Computed values

* monoclinic Ga₂O₃, zinc substituting for gallium neighboring sulfur substituting for oxygen (Zn_Ga–S_O), charge 0, spin 1/2, on the Ga site with 4 O at a mean 1.84 Å and the O site with 3 Ga at a mean 1.91 Å, about Cs symmetry, nucleus: Ga with 5 O at 1.94 to 2.12 Å and 1 S at 2.32 Å, 2.32 Å from the atom with the most spin, mean of 2 alike: r²SCAN on HSE06 geometries (remark: this charge is never the stable one) local spin population from Voronoi analysis -0.004 electrons